Task: estimate the PET-OMAD-S (machine-learned potential) result for Mg5RhZn (P4/mmm).
Answer: elastic stiffness coefficient c44 33.93 GPa, Voigt-Reuss-Hill Poisson ratio ν_VRH 0.283, speed of sound (longitudinal, polycrystalline) 4.966 km s⁻¹, polycrystalline transverse sound velocity 2.731 km s⁻¹ and Debye characteristic temperature from elastic data 337.3 K

Q: What does PET-OMAD-S (machine-learned potential) give for Ag4Cu3Al (#139)?
A: The elastic stiffness coefficient c44 is 64.65 GPa, the Voigt-Reuss-Hill Poisson ratio ν_VRH is 0.352, the speed of sound (longitudinal, polycrystalline) is 4.372 km s⁻¹, the polycrystalline transverse sound velocity is 2.088 km s⁻¹ and the Debye characteristic temperature from elastic data is 287.3 K.

Task: estimate the MACE-MPA-0 (machine-learned potential) result for RuAuCd2In2 (#123).
Answer: elastic stiffness coefficient c44 14.61 GPa, Voigt-Reuss-Hill Poisson ratio ν_VRH 0.400, speed of sound (longitudinal, polycrystalline) 2.991 km s⁻¹, polycrystalline transverse sound velocity 1.221 km s⁻¹ and Debye characteristic temperature from elastic data 144.4 K

Q: What does DFT-HSE06 give for NiHgC6N6 (#225)?
A: The elastic stiffness coefficient c44 is 4.44 GPa, the Voigt-Reuss-Hill Poisson ratio ν_VRH is 0.432, the speed of sound (longitudinal, polycrystalline) is 5.027 km s⁻¹, the polycrystalline transverse sound velocity is 1.734 km s⁻¹ and the Debye characteristic temperature from elastic data is 208.0 K.

Task: estimate the MACE-MPA-0 (machine-learned potential) result for Mn5Ge (R32) (remark: not the ground state).
Answer: elastic stiffness coefficient c44 37.67 GPa, Voigt-Reuss-Hill Poisson ratio ν_VRH 0.335, speed of sound (longitudinal, polycrystalline) 5.081 km s⁻¹, polycrystalline transverse sound velocity 2.533 km s⁻¹ and Debye characteristic temperature from elastic data 376.5 K

Q: What does PET-OMat-S (machine-learned potential) give for RuTiTaO6 (#102)?
A: The elastic stiffness coefficient c44 is 97.05 GPa, the Voigt-Reuss-Hill Poisson ratio ν_VRH is 0.299, the speed of sound (longitudinal, polycrystalline) is 6.969 km s⁻¹, the polycrystalline transverse sound velocity is 3.732 km s⁻¹ and the Debye characteristic temperature from elastic data is 554.1 K.

Q: What does PET-OMAD-S (machine-learned potential) give for PbMgSnS3 (#156)?
A: The elastic stiffness coefficient c44 is 40.48 GPa, the Voigt-Reuss-Hill Poisson ratio ν_VRH is 0.313, the speed of sound (longitudinal, polycrystalline) is 4.168 km s⁻¹, the polycrystalline transverse sound velocity is 2.173 km s⁻¹ and the Debye characteristic temperature from elastic data is 257.5 K.

Task: estimate the PET-OMat-S (machine-learned potential) result for RhAu8 (#139).
Answer: elastic stiffness coefficient c44 28.36 GPa, Voigt-Reuss-Hill Poisson ratio ν_VRH 0.442, speed of sound (longitudinal, polycrystalline) 3.082 km s⁻¹, polycrystalline transverse sound velocity 0.991 km s⁻¹ and Debye characteristic temperature from elastic data 129.4 K

Task: estimate the MACE-MPA-0 (machine-learned potential) result for TiW3CN3 (#156).
Answer: elastic stiffness coefficient c44 124.9 GPa, Voigt-Reuss-Hill Poisson ratio ν_VRH 0.375, speed of sound (longitudinal, polycrystalline) 6.065 km s⁻¹, polycrystalline transverse sound velocity 2.716 km s⁻¹ and Debye characteristic temperature from elastic data 422.7 K

Q: What does SevenNet-0 (machine-learned potential) give for Mg2YSbO6 (#146)?
A: The elastic stiffness coefficient c44 is 76.24 GPa, the Voigt-Reuss-Hill Poisson ratio ν_VRH is 0.285, the speed of sound (longitudinal, polycrystalline) is 6.978 km s⁻¹, the polycrystalline transverse sound velocity is 3.829 km s⁻¹ and the Debye characteristic temperature from elastic data is 553.0 K.

Q: What does DFT-r2SCAN give for InAlB2Sb4 (I-42m)?
A: The elastic stiffness coefficient c44 is 50.00 GPa, the Voigt-Reuss-Hill Poisson ratio ν_VRH is 0.245, the empirically estimated Vickers hardness is 6.200 GPa, the speed of sound (longitudinal, polycrystalline) is 4.723 km s⁻¹, the polycrystalline transverse sound velocity is 2.744 km s⁻¹ and the Debye characteristic temperature from elastic data is 311.0 K.

Task: estimate the MACE-MPA-0 (machine-learned potential) result for VWHf2C4 (#166).
Answer: elastic stiffness coefficient c44 220.7 GPa, Voigt-Reuss-Hill Poisson ratio ν_VRH 0.257, speed of sound (longitudinal, polycrystalline) 6.808 km s⁻¹, polycrystalline transverse sound velocity 3.895 km s⁻¹ and Debye characteristic temperature from elastic data 579.8 K